DFT results

interstitial O at the asymmetric 35.4° grain boundary (1 -4 1)/(-11 -4 5) (Σ27) in bcc Mo (site ranked 64 of 87 from the most stable by a learned potential, 0.79 solute atoms per nm²) was studied in RPBE (remark: not checked against measurements; the solute changed the boundary's structure), where its segregation energy from its most stable site in bulk Mo (negative if bound) equals -1.35 eV.